Simulation summary

We ran r²SCAN+rVV10 on adsorbed CH4 on bare Ni(111) (molecularly adsorbed at 1.20 per nm²) and found that its shortest nonbonded distance from adsorbate H to surface Ni is 2.78 Å and its largest change in C-H bond length on adsorption is 0.005 Å.